H-capped Si(111) (one H per top Si) after extra H uptake of 6.9 per nm², recoil ejection of H from the surface, momentum imparted along the outward normal to the topmost atom, H, held to the surface by 1 H-Si bond, 1.15 nm² surface cell at 0 K by r2SCAN molecular dynamics (remark: not checked against measurements) -> estimated outward kinetic energy of the ejected H atom after a recoil of 4.243 eV 0.00 eV, estimated outward kinetic energy of the ejected H atom after a recoil of 4.476 eV 0.17 eV, estimated outward kinetic energy of the ejected H atom after a recoil of 5.652 eV 1.48 eV